Calculated properties

formula; case; functional; remark; segregation energy from the same sort of site in bulk Al3Sc (negative if bound) (most stable site) [eV]
Ru substituting for Al at the Σ11 (113)[11̄0] symmetric tilt grain boundary of L1₂ Al₃Sc; solute coverage of 0.9 nm⁻²; r²SCAN; "not checked against measurements; the solute's site lies off the boundary plane"; 0.08